Simulation summary

r2SCAN+rVV10 gives a free-standing (100)-cut membrane of rutile-structured TiO2 (P42/mnm) comprising 2 cationic layers (clean surface) (remark: not checked against measurements; the film left that phase as it relaxed, and what it became depends on the search) an excess stress per surface in the direction of the 2.95 Å cell edge (positive values tensile) of 1.36 N/m, a half the slab's total excess 2D stress perpendicular to the 2.95 Å lattice vector (tensile positive) of 1.48 N/m and a per-face excess shear stress magnitude along the 2.95 Å cell vector of 0.03 N/m.
RPBE gives Sn at the coincidence interface of Al(111) with Al2-terminated α-Al2O3(0001) (0.83 nm² of interface per solute atom, surface cell ratio 3:1, relative rotation 30°, residual Al2O3 strain 2.8% / 2.8%) (remark: the same calculation in r2SCAN missed its lab check; an idealized interface, with no sites tried inside the Al2O3; the interface's composition is only metastable; the fracture surfaces are metastable; the host has moments that may be an artifact; the conductor would break within itself first) a Rice-Wang change in work of separation per solute atom, solute on the Al fracture surface (negative if embrittling) of -0.75 eV.